Relaxed structures from a DFT study of a Ga vacancy near the interface of pseudomorphic Al0.5Ga0.5N on GaN(0001)

They can include metastable forms and reference structures, such as a clean host or a free molecule. Learned potentials proposed many of the starting structures, and made any amorphous part.

A periodic cell (Al40Ga119N160, charge +3), relaxed in HSE06:
319
Lattice="12.7344 0 0 0 11.0283 0 0 0 25.6158" pbc="T T T"
N 0.001 1.825 0.719
N 3.182 1.779 0.659
N 6.369 1.808 0.704
N 9.542 1.818 0.676
N 1.567 4.595 0.669
N 4.803 4.563 0.714
N 7.956 4.577 0.669
N 11.142 4.581 0.721
N 6.321 7.293 0.736
N 9.538 7.335 0.726
N 12.721 7.341 0.676
N 1.593 10.088 0.724
N 4.773 10.077 0.682
N 7.948 10.077 0.729
N 11.131 10.097 0.675
Ga 3.185 3.648 0.793
N 3.198 7.315 0.769
Ga 1.579 0.897 1.304
Ga 4.799 0.885 1.292
Ga 7.961 0.894 1.336
Ga 11.125 0.903 1.315
Ga 9.534 3.654 1.317
Ga 12.72 3.658 1.308
Ga 1.569 6.438 1.301
Ga 7.95 6.396 1.329
Ga 11.13 6.422 1.324
Ga 6.359 9.147 1.325
Ga 3.191 9.177 1.324
Ga 9.549 9.173 1.334
Ga 12.713 9.181 1.302
Ga 6.399 3.633 1.393
Ga 4.755 6.346 1.381
N 1.596 0.934 3.28
N 4.806 0.883 3.271
N 7.968 0.868 3.299
N 11.152 0.923 3.286
N 6.446 3.614 3.267
N 0.025 3.673 3.281
N 9.569 3.66 3.284
N 7.95 6.407 3.302
N 11.139 6.427 3.293
N 1.564 6.476 3.281
N 6.355 9.115 3.3
N 3.189 9.198 3.299
N 9.557 9.171 3.298
N 12.718 9.209 3.277
N 4.703 6.261 3.525
Ga 9.542 1.828 3.913
Ga 12.72 1.838 3.937
Ga 6.4 1.873 3.892
Ga 7.925 4.552 3.892
Ga 11.096 4.597 3.919
Ga 9.539 7.34 3.928
Ga 12.667 7.407 3.932
Ga 1.56 10.088 3.924
Ga 4.817 10.057 3.939
Ga 7.964 10.078 3.92
Ga 11.121 10.123 3.928
Ga 3.22 1.482 4.02
Ga 1.303 4.796 4.037
Ga 6.411 7.307 3.997
Ga 3.09 7.423 3.985
N 4.298 5.097 4.172
N 4.459 4.976 5.419
N 6.378 1.836 5.875
N 0.001 1.864 5.883
N 3.204 1.871 5.858
N 9.557 1.856 5.88
N 1.554 4.64 5.889
N 7.983 4.624 5.878
N 11.157 4.619 5.875
N 3.143 7.438 5.908
N 6.407 7.4 5.923
N 9.557 7.359 5.887
N 12.73 7.382 5.883
N 4.782 10.139 5.89
N 7.973 10.113 5.881
N 11.143 10.126 5.883
N 1.586 10.157 5.875
Ga 3.139 3.705 6.439
Ga 8.002 0.895 6.528
Ga 11.14 0.927 6.532
Ga 9.597 3.686 6.529
Ga 11.142 6.455 6.54
Ga 4.783 6.622 6.53
Ga 9.562 9.194 6.534
Ga 12.726 9.222 6.539
Ga 1.561 0.944 6.552
Ga 4.812 0.933 6.558
Ga 6.653 3.538 6.602
Ga 12.701 3.678 6.561
Ga 1.573 6.502 6.574
Ga 7.985 6.453 6.558
Ga 6.392 9.239 6.555
Ga 3.171 9.269 6.556
N 3.214 3.714 8.376
N 4.78 6.452 8.443
N 1.603 0.948 8.479
N 4.782 0.941 8.481
N 7.966 0.936 8.477
N 11.152 0.937 8.477
N 0.011 3.693 8.488
N 6.378 3.694 8.463
N 9.562 3.693 8.475
N 11.152 6.45 8.485
N 1.596 6.457 8.491
N 7.97 6.45 8.493
N 0.01 9.213 8.481
N 3.188 9.22 8.491
N 6.371 9.214 8.491
N 9.558 9.206 8.483
Ga 6.377 1.834 9.149
Ga 0 1.853 9.142
Ga 3.196 1.871 9.111
Ga 9.563 1.854 9.132
Ga 1.606 4.616 9.114
Ga 4.78 4.622 9.107
Ga 7.991 4.627 9.148
Ga 11.15 4.617 9.143
Ga -0.001 7.378 9.142
Ga 3.185 7.379 9.136
Ga 6.383 7.375 9.132
Ga 9.563 7.374 9.142
Ga 1.593 10.132 9.144
Ga 4.782 10.128 9.145
Ga 7.971 10.123 9.141
Ga 11.149 10.128 9.133
N 4.781 4.607 11.047
N 0.005 1.85 11.08
N 3.194 1.864 11.051
N 6.372 1.851 11.079
N 9.56 1.852 11.074
N 1.61 4.606 11.053
N 7.968 4.607 11.076
N 11.148 4.607 11.083
N 0.009 7.368 11.079
N 3.191 7.365 11.074
N 6.373 7.365 11.069
N 9.555 7.363 11.084
N 1.596 10.125 11.083
N 4.783 10.128 11.08
N 7.963 10.121 11.084
N 11.152 10.123 11.075
Ga 1.603 0.938 11.718
Ga 4.775 0.935 11.731
Ga 7.971 0.931 11.725
Ga 11.147 0.929 11.734
Ga 0.013 3.69 11.717
Ga 3.191 3.691 11.728
Ga 6.374 3.692 11.719
Ga 9.559 3.684 11.736
Ga 1.597 6.443 11.726
Ga 4.784 6.446 11.717
Ga 7.963 6.447 11.734
Ga 11.151 6.447 11.726
Ga 0.003 9.204 11.736
Ga 3.191 9.205 11.724
Ga 6.371 9.202 11.733
Ga 9.56 9.204 11.724
N 1.631 0.947 13.661
N 4.748 0.911 13.684
N 7.993 0.945 13.666
N 11.119 0.909 13.689
N 0.039 3.702 13.66
N 3.161 3.667 13.681
N 6.4 3.702 13.659
N 9.526 3.666 13.689
N 1.568 6.42 13.682
N 7.933 6.422 13.687
N 4.81 6.455 13.659
N 11.179 6.458 13.667
N 3.219 9.213 13.665
N 6.341 9.178 13.687
N 9.586 9.215 13.666
N 12.71 9.18 13.69
Ga 0.009 1.847 14.291
Al 3.188 1.846 14.279
Ga 6.373 1.847 14.292
Al 9.555 1.843 14.278
Al 1.597 4.601 14.277
Ga 4.783 4.603 14.294
Al 7.962 4.601 14.277
Ga 11.152 4.603 14.291
Al 0.005 7.357 14.277
Ga 3.191 7.358 14.291
Al 6.369 7.357 14.277
Ga 9.558 7.36 14.292
Ga 1.6 10.119 14.291
Al 4.778 10.115 14.276
Ga 7.966 10.116 14.291
Al 11.146 10.115 14.279
N 3.155 1.822 16.171
N 9.521 1.82 16.169
N 0.034 1.856 16.244
N 6.397 1.856 16.244
N 1.565 4.577 16.17
N 4.806 4.612 16.246
N 7.928 4.576 16.168
N 11.176 4.611 16.244
N 6.336 7.333 16.168
N 12.707 7.333 16.169
N 3.216 7.368 16.244
N 9.582 7.369 16.243
N 1.624 10.128 16.244
N 4.746 10.093 16.168
N 7.99 10.126 16.243
N 11.114 10.091 16.17
Al 1.601 0.923 16.811
Ga 4.768 0.914 16.815
Al 7.967 0.921 16.807
Ga 11.136 0.914 16.811
Al 0.01 3.68 16.811
Ga 3.177 3.671 16.818
Al 6.375 3.68 16.811
Ga 9.544 3.671 16.81
Ga 1.586 6.427 16.815
Al 4.784 6.436 16.811
Ga 7.952 6.428 16.811
Al 11.151 6.437 16.807
Al 3.192 9.194 16.807
Ga 6.361 9.185 16.811
Al 9.559 9.193 16.808
Ga 12.728 9.185 16.812
N 1.629 0.934 18.709
N 7.994 0.932 18.701
N 0.038 3.692 18.709
N 6.4 3.691 18.708
N 4.81 6.445 18.708
N 11.177 6.449 18.703
N 3.219 9.203 18.703
N 9.585 9.204 18.703
N 4.743 0.894 18.778
N 11.113 0.895 18.77
N 3.154 3.652 18.783
N 9.52 3.652 18.77
N 1.562 6.408 18.779
N 7.929 6.41 18.77
N 6.337 9.165 18.771
N 12.704 9.167 18.772
Ga 0.007 1.836 19.331
Al 3.18 1.829 19.341
Ga 6.379 1.835 19.33
Al 9.546 1.829 19.331
Al 1.588 4.586 19.342
Ga 4.785 4.594 19.339
Al 7.957 4.588 19.332
Ga 11.149 4.596 19.33
Al 6.365 7.343 19.333
Al 12.727 7.343 19.333
Ga 3.193 7.352 19.333
Ga 9.558 7.351 19.334
Ga 1.601 10.105 19.332
Al 4.772 10.096 19.335
Ga 7.967 10.106 19.333
Al 11.137 10.1 19.332
N 9.514 1.807 21.228
N 7.926 4.567 21.229
N 6.332 7.32 21.231
N 12.697 7.322 21.233
N 4.742 10.07 21.235
N 11.105 10.078 21.23
N 0.027 1.843 21.299
N 3.15 1.81 21.252
N 6.401 1.841 21.297
N 1.561 4.565 21.254
N 4.803 4.6 21.321
N 11.171 4.603 21.298
N 3.214 7.36 21.303
N 9.577 7.358 21.302
N 1.623 10.111 21.302
N 7.987 10.112 21.302
Al 1.587 0.903 21.848
Ga 4.778 0.892 21.843
Al 6.383 3.661 21.846
Al 12.728 3.664 21.849
Ga 1.581 6.43 21.849
Al 7.967 0.905 21.856
Ga 11.127 0.901 21.851
Ga 3.176 3.659 21.86
Ga 9.54 3.658 21.851
Al 4.782 6.433 21.853
Ga 7.947 6.417 21.86
Al 11.142 6.425 21.857
Al 3.188 9.18 21.862
Ga 6.361 9.166 21.862
Al 9.553 9.18 21.859
Ga 12.719 9.175 21.851
N 6.418 3.671 23.748
N 1.613 0.911 23.754
N 4.752 0.866 23.814
N 7.995 0.917 23.758
N 11.104 0.885 23.821
N 9.515 3.638 23.819
N 0.02 3.679 23.755
N 1.555 6.416 23.829
N 4.809 6.447 23.763
N 7.914 6.399 23.834
N 11.17 6.439 23.762
N 6.335 9.14 23.838
N 3.217 9.186 23.774
N 9.581 9.194 23.762
N 12.692 9.159 23.823
N 3.15 3.639 23.903
Al 3.182 1.76 24.326
Al 1.542 4.605 24.333
Ga 4.843 4.604 24.325
Ga 6.382 1.817 24.369
Al 9.543 1.819 24.384
Ga 12.726 1.821 24.362
Al 7.963 4.577 24.389
Ga 11.13 4.585 24.369
Ga 3.193 7.336 24.388
Al 6.36 7.328 24.411
Ga 9.546 7.341 24.376
Al 12.714 7.344 24.378
Ga 1.587 10.083 24.367
Al 4.779 10.077 24.384
Ga 7.963 10.093 24.379
Al 11.129 10.095 24.381

A periodic cell (Al40Ga119N160, charge +3), relaxed in HSE06:
319
Lattice="12.7344 0 0 0 11.0283 0 0 0 25.6158" pbc="T T T"
N 3.161 1.782 0.662
N 9.525 1.832 0.688
N 12.722 1.824 0.72
N 1.532 4.596 0.659
N 4.754 4.582 0.697
N 7.902 4.583 0.724
N 11.111 4.588 0.729
N 6.332 7.314 0.725
N 12.725 7.34 0.678
N 9.543 7.355 0.726
N 1.597 10.079 0.73
N 4.767 10.092 0.69
N 7.939 10.114 0.74
N 11.13 10.105 0.678
N 6.339 1.874 0.774
Ga 3.143 3.65 0.775
N 3.208 7.307 0.77
Ga 1.563 0.887 1.312
Ga 4.769 0.893 1.307
Ga 11.112 0.908 1.321
Ga 9.509 3.664 1.326
Ga 12.692 3.656 1.311
Ga 1.573 6.432 1.302
Ga 7.959 6.432 1.336
Ga 11.132 6.433 1.332
Ga 3.193 9.162 1.343
Ga 6.357 9.166 1.329
Ga 9.543 9.198 1.339
Ga 12.711 9.179 1.308
Ga 7.941 0.928 1.351
Ga 6.303 3.71 1.395
Ga 4.782 6.36 1.393
N 1.575 0.889 3.282
N 4.772 0.903 3.279
N 11.12 0.932 3.289
N 7.889 0.982 3.314
N 9.479 3.678 3.295
N 12.709 3.652 3.28
N 1.604 6.421 3.273
N 11.154 6.432 3.297
N 8.006 6.456 3.294
N 3.222 9.097 3.312
N 6.365 9.138 3.295
N 9.543 9.224 3.3
N 12.722 9.19 3.278
N 6.14 3.925 3.472
N 4.889 6.114 3.471
Ga 9.523 1.844 3.945
Ga 12.707 1.814 3.946
Ga 11.061 4.6 3.932
Ga 9.574 7.388 3.939
Ga 12.708 7.386 3.937
Ga 1.591 10.018 3.933
Ga 4.807 10.036 3.948
Ga 7.943 10.131 3.936
Ga 11.132 10.128 3.938
Ga 3.174 1.465 4.043
Ga 6.297 1.904 3.972
N 4.92 4.676 4
Ga 7.944 4.666 3.976
Ga 1.266 4.76 4.038
Ga 3.224 7.24 3.969
Ga 6.438 7.311 3.976
N 4.883 4.656 5.549
N 0.014 1.839 5.884
N 3.202 1.844 5.869
N 6.372 1.861 5.893
N 9.565 1.852 5.89
N 1.612 4.603 5.866
N 8.011 4.627 5.904
N 11.172 4.601 5.877
N 3.213 7.346 5.89
N 0.03 7.357 5.88
N 6.422 7.382 5.903
N 9.586 7.372 5.888
N 1.617 10.113 5.876
N 4.793 10.122 5.886
N 7.974 10.132 5.884
N 11.163 10.119 5.885
Ga 3.25 3.712 6.403
Ga 7.98 0.933 6.538
Ga 11.145 0.92 6.541
Ga 6.426 3.704 6.479
Ga 9.583 3.682 6.548
Ga 11.164 6.444 6.541
Ga 4.834 6.467 6.48
Ga 0.011 9.2 6.54
Ga 3.205 9.197 6.539
Ga 6.4 9.215 6.549
Ga 9.568 9.208 6.538
Ga 1.577 0.914 6.557
Ga 4.817 0.917 6.562
Ga 12.732 3.658 6.558
Ga 1.616 6.467 6.559
Ga 8.009 6.461 6.56
N 3.231 3.701 8.364
N 6.375 3.699 8.425
N 4.801 6.425 8.425
N 1.611 0.928 8.481
N 4.791 0.928 8.48
N 7.972 0.933 8.48
N 11.16 0.928 8.481
N 0.024 3.682 8.482
N 9.574 3.685 8.485
N 1.612 6.44 8.478
N 7.986 6.447 8.491
N 11.165 6.441 8.482
N 0.02 9.198 8.479
N 3.203 9.194 8.477
N 6.382 9.202 8.484
N 9.566 9.203 8.484
Ga 0.011 1.841 9.14
Ga 9.568 1.847 9.134
Ga 3.205 1.864 9.101
Ga 6.385 1.858 9.118
Ga 1.629 4.598 9.101
Ga 4.797 4.605 9.111
Ga 7.978 4.607 9.119
Ga 11.161 4.606 9.14
Ga 0.017 7.362 9.136
Ga 3.212 7.353 9.118
Ga 6.388 7.36 9.119
Ga 9.574 7.367 9.14
Ga 1.611 10.111 9.137
Ga 4.793 10.115 9.136
Ga 7.975 10.121 9.137
Ga 11.16 10.118 9.133
N 3.199 1.856 11.046
N 1.618 4.597 11.046
N 0.012 1.842 11.08
N 6.377 1.85 11.064
N 9.566 1.844 11.076
N 4.785 4.599 11.054
N 7.971 4.6 11.063
N 11.157 4.6 11.082
N 0.02 7.358 11.075
N 3.201 7.354 11.063
N 6.379 7.358 11.062
N 9.564 7.357 11.084
N 1.605 10.114 11.078
N 4.789 10.119 11.074
N 7.969 10.115 11.081
N 11.16 10.116 11.076
Ga 1.611 0.929 11.711
Ga 4.784 0.93 11.718
Ga 7.971 0.928 11.715
Ga 11.152 0.922 11.732
Ga 0.021 3.684 11.712
Ga 3.197 3.682 11.724
Ga 6.381 3.685 11.713
Ga 9.56 3.68 11.727
Ga 1.608 6.433 11.718
Ga 4.792 6.437 11.713
Ga 7.968 6.437 11.722
Ga 11.159 6.44 11.722
Ga 0.012 9.195 11.731
Ga 3.2 9.194 11.716
Ga 6.377 9.194 11.726
Ga 9.565 9.199 11.72
N 1.634 0.941 13.659
N 4.752 0.907 13.679
N 7.995 0.941 13.662
N 11.122 0.905 13.69
N 0.043 3.698 13.659
N 3.163 3.662 13.682
N 6.404 3.698 13.659
N 9.528 3.663 13.686
N 1.573 6.416 13.679
N 7.936 6.418 13.683
N 4.814 6.451 13.659
N 11.183 6.454 13.666
N 3.222 9.208 13.662
N 6.344 9.174 13.685
N 9.589 9.212 13.666
N 12.714 9.176 13.689
Ga 0.013 1.843 14.287
Al 3.191 1.841 14.274
Ga 6.375 1.843 14.287
Al 9.556 1.841 14.273
Al 1.6 4.597 14.274
Ga 4.786 4.599 14.289
Al 7.964 4.598 14.272
Ga 11.154 4.598 14.286
Al 0.009 7.353 14.273
Ga 3.195 7.354 14.287
Al 6.373 7.353 14.273
Ga 9.56 7.356 14.286
Ga 1.604 10.114 14.286
Al 4.782 10.112 14.27
Ga 7.968 10.114 14.286
Al 11.149 10.111 14.276
N 3.155 1.821 16.171
N 9.521 1.819 16.168
N 0.034 1.855 16.245
N 6.397 1.855 16.245
N 1.565 4.575 16.171
N 4.806 4.611 16.247
N 7.928 4.576 16.168
N 11.175 4.611 16.244
N 6.337 7.333 16.168
N 12.708 7.332 16.169
N 3.216 7.367 16.245
N 9.582 7.368 16.243
N 1.625 10.127 16.244
N 4.746 10.092 16.167
N 7.99 10.126 16.243
N 11.114 10.09 16.171
Al 1.601 0.922 16.809
Ga 4.768 0.913 16.812
Al 7.966 0.921 16.805
Ga 11.135 0.914 16.808
Al 0.008 3.679 16.808
Ga 3.177 3.67 16.815
Al 6.374 3.679 16.808
Ga 9.543 3.67 16.808
Ga 1.586 6.427 16.812
Al 4.784 6.435 16.808
Ga 7.953 6.428 16.808
Al 11.15 6.436 16.804
Al 3.193 9.194 16.804
Ga 6.361 9.185 16.808
Al 9.557 9.193 16.806
Ga 12.728 9.185 16.808
N 1.626 0.936 18.711
N 7.99 0.935 18.704
N 0.033 3.694 18.711
N 6.397 3.694 18.71
N 4.809 6.447 18.711
N 11.173 6.451 18.704
N 3.217 9.206 18.704
N 9.581 9.207 18.705
N 4.741 0.897 18.781
N 11.107 0.898 18.773
N 3.15 3.654 18.786
N 9.515 3.655 18.772
N 1.559 6.41 18.78
N 7.926 6.412 18.772
N 6.334 9.169 18.774
N 12.701 9.169 18.773
Ga 0.002 1.838 19.328
Al 3.177 1.83 19.341
Ga 6.375 1.838 19.33
Al 9.541 1.832 19.334
Al 1.583 4.589 19.34
Ga 4.781 4.596 19.337
Al 7.953 4.591 19.332
Ga 11.143 4.598 19.329
Al 6.363 7.347 19.333
Al 12.724 7.346 19.331
Ga 3.19 7.355 19.329
Ga 9.555 7.354 19.334
Ga 1.598 10.106 19.33
Al 4.769 10.1 19.335
Ga 7.964 10.111 19.334
Al 11.133 10.103 19.331
N 9.505 1.814 21.238
N 7.917 4.573 21.234
N 6.33 7.327 21.235
N 12.691 7.326 21.234
N 4.737 10.079 21.241
N 11.099 10.083 21.233
N 0.02 1.847 21.302
N 3.144 1.812 21.257
N 6.393 1.849 21.304
N 1.551 4.569 21.256
N 4.795 4.605 21.327
N 11.159 4.608 21.303
N 3.21 7.366 21.303
N 9.571 7.364 21.308
N 1.618 10.114 21.304
N 7.981 10.123 21.309
Al 1.578 0.905 21.848
Ga 4.774 0.899 21.85
Al 6.375 3.668 21.85
Al 12.716 3.668 21.847
Ga 1.576 6.437 21.846
Al 4.777 6.441 21.849
Al 7.956 0.915 21.866
Ga 11.119 0.906 21.852
Ga 3.165 3.663 21.854
Ga 9.528 3.666 21.859
Ga 7.943 6.421 21.865
Al 11.136 6.43 21.858
Al 3.183 9.185 21.862
Ga 6.357 9.175 21.863
Al 9.546 9.188 21.86
Ga 12.713 9.18 21.851
N 1.602 0.912 23.757
N 4.748 0.879 23.833
N 7.974 0.936 23.779
N 11.089 0.894 23.826
N 0 3.682 23.756
N 6.403 3.684 23.761
N 9.493 3.652 23.838
N 1.55 6.423 23.828
N 7.912 6.403 23.847
N 11.165 6.446 23.766
N 4.806 6.458 23.761
N 3.214 9.192 23.777
N 6.33 9.153 23.843
N 9.571 9.207 23.767
N 12.685 9.164 23.826
N 3.132 3.643 23.907
Al 3.167 1.763 24.328
Al 1.52 4.612 24.325
Ga 4.817 4.617 24.307
Ga 6.366 1.843 24.395
Al 9.531 1.83 24.392
Ga 12.715 1.824 24.363
Al 7.941 4.587 24.409
Ga 11.115 4.594 24.374
Ga 3.191 7.341 24.39
Al 6.358 7.341 24.41
Ga 9.545 7.354 24.377
Al 12.711 7.35 24.381
Ga 1.583 10.084 24.373
Al 4.772 10.085 24.391
Ga 7.954 10.108 24.386
Al 11.124 10.103 24.384

A periodic cell (Al40Ga119N160, charge +2, net moment 1 μB), relaxed in HSE06:
319
Lattice="12.7344 0 0 0 11.0283 0 0 0 25.6158" pbc="T T T"
N 3.14 1.81 0.688
N 9.516 1.831 0.689
N 12.706 1.816 0.716
N 1.546 4.569 0.685
N 7.895 4.589 0.73
N 11.102 4.588 0.724
N 6.329 7.319 0.734
N 12.727 7.331 0.683
N 9.54 7.355 0.729
N 1.587 10.072 0.729
N 4.755 10.103 0.698
N 7.933 10.116 0.744
N 11.127 10.095 0.681
N 6.331 1.878 0.785
N 4.68 4.545 0.77
N 3.205 7.308 0.781
Ga 1.552 0.881 1.328
Ga 4.738 0.912 1.326
Ga 11.107 0.902 1.322
Ga 9.511 3.664 1.327
Ga 12.685 3.651 1.325
Ga 1.572 6.405 1.321
Ga 7.957 6.439 1.337
Ga 11.135 6.428 1.336
Ga 3.183 9.164 1.349
Ga 6.341 9.182 1.333
Ga 9.54 9.198 1.341
Ga 12.713 9.167 1.326
Ga 7.93 0.934 1.353
Ga 3.08 3.617 1.363
Ga 6.288 3.722 1.362
Ga 4.777 6.35 1.362
N 1.561 0.874 3.284
N 11.102 0.911 3.286
N 4.714 0.969 3.29
N 7.881 0.997 3.316
N 12.701 3.645 3.28
N 9.506 3.682 3.294
N 1.633 6.348 3.284
N 11.156 6.43 3.295
N 8 6.471 3.299
N 3.219 9.101 3.313
N 0.003 9.156 3.291
N 6.34 9.189 3.3
N 9.536 9.223 3.301
N 6.148 3.973 3.495
N 4.926 6.109 3.495
Ga 1.624 4.477 3.848
Ga 9.528 1.846 3.94
Ga 12.702 1.808 3.913
Ga 3.095 1.913 3.851
Ga 11.137 4.595 3.925
Ga 0.023 7.317 3.927
Ga 9.595 7.391 3.935
Ga 1.599 10.065 3.924
Ga 4.753 10.121 3.94
Ga 7.942 10.147 3.931
Ga 11.149 10.106 3.93
Ga 6.271 1.877 3.976
Ga 8.015 4.681 3.976
Ga 3.181 7.259 3.972
Ga 6.464 7.387 3.976
N 5.186 4.84 4.102
N 4.949 4.702 5.501
N 3.198 1.866 5.817
N 1.63 4.595 5.814
N 0.009 1.84 5.866
N 6.369 1.864 5.893
N 9.562 1.853 5.888
N 8.016 4.633 5.9
N 11.171 4.606 5.876
N 0.031 7.351 5.876
N 3.209 7.351 5.889
N 6.424 7.396 5.899
N 9.585 7.375 5.886
N 1.612 10.111 5.874
N 4.786 10.13 5.883
N 7.974 10.137 5.881
N 11.163 10.117 5.882
Ga 3.172 3.668 6.437
Ga 1.595 0.924 6.5
Ga 4.772 0.937 6.517
Ga 7.979 0.936 6.533
Ga 11.155 0.923 6.525
Ga 0.02 3.673 6.502
Ga 6.448 3.691 6.483
Ga 9.598 3.683 6.539
Ga 1.607 6.428 6.513
Ga 11.17 6.443 6.528
Ga 4.827 6.503 6.482
Ga 0.016 9.193 6.521
Ga 3.196 9.206 6.527
Ga 6.389 9.238 6.539
Ga 9.57 9.212 6.53
Ga 8.011 6.469 6.555
N 3.233 3.704 8.382
N 6.375 3.703 8.421
N 4.801 6.429 8.42
N 1.613 0.933 8.452
N 4.785 0.934 8.457
N 7.969 0.936 8.477
N 11.158 0.929 8.472
N 0.027 3.686 8.454
N 9.572 3.687 8.479
N 1.611 6.437 8.455
N 11.162 6.444 8.476
N 7.983 6.451 8.486
N 0.018 9.199 8.47
N 3.201 9.196 8.47
N 6.38 9.208 8.478
N 9.563 9.206 8.479
Ga 0.016 1.847 9.11
Ga 9.569 1.848 9.123
Ga 3.201 1.857 9.092
Ga 6.375 1.855 9.103
Ga 1.619 4.604 9.092
Ga 4.798 4.61 9.106
Ga 7.981 4.61 9.112
Ga 11.167 4.606 9.12
Ga 0.021 7.362 9.115
Ga 3.2 7.355 9.101
Ga 6.387 7.367 9.112
Ga 9.576 7.369 9.131
Ga 1.606 10.12 9.114
Ga 4.787 10.124 9.119
Ga 7.973 10.124 9.129
Ga 11.161 10.12 9.119
N 3.195 1.857 11.04
N 1.614 4.599 11.041
N 4.784 4.602 11.05
N 0.009 1.844 11.062
N 9.563 1.846 11.068
N 6.372 1.852 11.055
N 7.969 4.602 11.057
N 11.155 4.601 11.069
N 0.018 7.359 11.063
N 3.197 7.355 11.052
N 6.376 7.361 11.057
N 9.561 7.359 11.078
N 1.602 10.117 11.064
N 4.786 10.123 11.063
N 7.965 10.117 11.076
N 11.156 10.117 11.067
Ga 1.605 0.93 11.699
Ga 4.78 0.931 11.71
Ga 7.967 0.931 11.706
Ga 11.152 0.925 11.719
Ga 0.017 3.683 11.7
Ga 3.193 3.683 11.714
Ga 6.379 3.686 11.705
Ga 9.56 3.682 11.717
Ga 1.604 6.435 11.709
Ga 4.787 6.441 11.705
Ga 7.966 6.439 11.716
Ga 11.158 6.441 11.709
Ga 0.01 9.196 11.717
Ga 3.195 9.197 11.701
Ga 6.372 9.198 11.718
Ga 9.563 9.201 11.713
N 1.629 0.942 13.65
N 4.748 0.908 13.672
N 7.99 0.943 13.655
N 11.117 0.907 13.68
N 0.038 3.698 13.651
N 3.159 3.663 13.673
N 6.4 3.699 13.653
N 9.524 3.664 13.678
N 1.568 6.417 13.672
N 7.931 6.42 13.678
N 4.81 6.453 13.652
N 11.178 6.455 13.658
N 3.218 9.21 13.651
N 6.34 9.176 13.679
N 9.585 9.213 13.661
N 12.71 9.177 13.679
Ga 0.008 1.844 14.279
Al 3.186 1.841 14.267
Ga 6.371 1.844 14.282
Al 9.552 1.842 14.267
Al 1.595 4.598 14.266
Ga 4.781 4.601 14.283
Al 7.96 4.599 14.268
Ga 11.15 4.6 14.28
Al 0.004 7.354 14.266
Ga 3.19 7.357 14.28
Al 6.369 7.355 14.268
Ga 9.557 7.357 14.282
Ga 1.599 10.115 14.278
Al 4.776 10.113 14.265
Ga 7.963 10.116 14.282
Al 11.146 10.112 14.269
N 3.15 1.82 16.163
N 9.515 1.82 16.163
N 0.027 1.855 16.237
N 6.392 1.856 16.239
N 1.558 4.577 16.162
N 4.801 4.612 16.239
N 7.923 4.577 16.164
N 11.169 4.611 16.238
N 6.332 7.334 16.164
N 12.701 7.333 16.163
N 3.211 7.369 16.237
N 9.576 7.369 16.24
N 1.62 10.126 16.237
N 4.741 10.092 16.162
N 7.984 10.127 16.24
N 11.108 10.091 16.165
Al 1.594 0.922 16.804
Ga 4.763 0.913 16.81
Al 7.96 0.923 16.806
Ga 11.13 0.914 16.808
Al 0.002 3.679 16.804
Ga 3.171 3.67 16.81
Al 6.369 3.679 16.807
Ga 9.538 3.671 16.809
Ga 1.581 6.428 16.809
Al 4.778 6.437 16.807
Ga 7.946 6.428 16.811
Al 11.145 6.436 16.804
Al 3.187 9.193 16.805
Ga 6.354 9.185 16.811
Al 9.552 9.193 16.805
Ga 12.723 9.185 16.808
N 1.617 0.934 18.702
N 7.982 0.936 18.705
N 0.024 3.693 18.702
N 6.391 3.693 18.706
N 4.801 6.449 18.706
N 11.167 6.45 18.703
N 3.211 9.206 18.704
N 9.574 9.207 18.704
N 4.736 0.896 18.774
N 11.1 0.898 18.771
N 3.143 3.654 18.774
N 9.508 3.655 18.773
N 1.553 6.412 18.772
N 7.917 6.412 18.775
N 6.326 9.168 18.775
N 12.695 9.168 18.771
Al 3.169 1.829 19.337
Ga 6.365 1.84 19.34
Al 9.533 1.832 19.338
Ga 12.733 1.838 19.334
Al 1.576 4.589 19.336
Ga 4.774 4.596 19.339
Al 7.942 4.589 19.341
Ga 11.139 4.596 19.336
Al 6.352 7.345 19.342
Al 12.72 7.345 19.336
Ga 3.184 7.353 19.339
Ga 9.548 7.353 19.338
Ga 1.592 10.108 19.336
Al 4.761 10.102 19.342
Ga 7.956 10.111 19.34
Al 11.127 10.102 19.334
N 3.135 1.808 21.238
N 9.496 1.813 21.239
N 1.54 4.569 21.237
N 7.904 4.57 21.243
N 6.317 7.324 21.245
N 12.688 7.323 21.236
N 4.728 10.082 21.246
N 11.093 10.082 21.233
N 0.015 1.847 21.303
N 6.38 1.853 21.312
N 4.788 4.605 21.312
N 11.153 4.605 21.305
N 3.204 7.36 21.311
N 9.564 7.363 21.309
N 1.611 10.115 21.306
N 7.971 10.123 21.312
Al 1.58 0.91 21.862
Ga 4.752 0.907 21.87
Al 7.943 0.918 21.873
Ga 11.114 0.906 21.859
Ga 3.154 3.66 21.857
Al 6.353 3.674 21.874
Ga 9.52 3.665 21.867
Al 12.719 3.67 21.861
Ga 1.57 6.421 21.866
Al 4.766 6.426 21.874
Ga 7.934 6.421 21.873
Al 11.132 6.429 21.864
Al 3.176 9.181 21.872
Ga 6.344 9.175 21.873
Al 9.539 9.188 21.866
Ga 12.71 9.177 21.86
N 1.605 0.92 23.767
N 4.725 0.893 23.849
N 7.961 0.937 23.783
N 11.081 0.891 23.826
N 3.119 3.639 23.83
N 0.007 3.685 23.765
N 6.369 3.694 23.789
N 9.482 3.652 23.841
N 1.549 6.402 23.843
N 4.794 6.43 23.79
N 11.16 6.446 23.767
N 3.207 9.189 23.782
N 9.563 9.207 23.77
N 12.682 9.158 23.828
N 7.904 6.405 23.851
N 6.315 9.153 23.85
Al 3.151 1.82 24.389
Ga 6.347 1.845 24.404
Al 9.523 1.829 24.396
Ga 12.713 1.825 24.373
Al 1.56 4.576 24.387
Ga 4.733 4.573 24.383
Al 7.924 4.587 24.412
Ga 11.12 4.59 24.378
Ga 3.181 7.335 24.402
Al 6.343 7.334 24.415
Al 12.716 7.339 24.392
Ga 9.542 7.352 24.382
Ga 1.579 10.092 24.382
Al 4.755 10.097 24.403
Ga 7.944 10.107 24.392
Al 11.122 10.098 24.39
